DFT results

* isolated slab with 8 metal-atom layers built from bulk P42/nmc Hf₀.₅Zr₀.₅O₂ in the (112) orientation, indexed with a = 3.6 Å, b = 3.6 Å, c = 5.2 Å, Hf and Zr on alternating planes, each surface with 2 × (2 F in place of one O) per 37 Å²: r²SCAN+rVV10 (remark: not checked against measurements) bond length averaged over cation layer 1 as counted from each of the two surfaces 2.021 angstrom, bond length averaged over cation layer 2 as counted from each of the two surfaces 2.134 angstrom, bond length averaged over cation layer 3 as counted from each of the two surfaces 2.124 angstrom, bond length averaged over cation layer 4 as counted from each of the two surfaces 2.130 angstrom
* free-standing (110) slab of cubic (Fm-3m) ZrO₂ with 8 cation layers, surface loading of 3 H₂O for every 36 Å² of each face: one-shot HSE06 on r²SCAN+rVV10 orbitals and geometries (remark: not checked against measurements; the film left that phase as it relaxed, and what it became depends on the search) slab energy in excess of the bulk crystal and free H₂O at 0 K, divided by the total area of both surfaces -0.483 J/m^2, energy above the monoclinic bulk (space group P21/c), with H₂O referenced to the free molecule at 0 K 36.8 meV per cation